## Zr4PdPt (space group #123)
hybrid DFT (HSE06) results
minimum optical phonon frequency ω_min at the Γ point (imaginary modes negative): 74.59 cm-1

## Sc4SiSe3 (space group I4/mmm), -1% uniaxial strain along [100]
DFT (r2SCAN) results
mean density of states in a window of roughly ±0.2 eV centred on EF: 0.402 states/eV per atom
E_strain: 1.245 meV atom⁻¹
tension-positive uniaxial stress: -2.067 GPa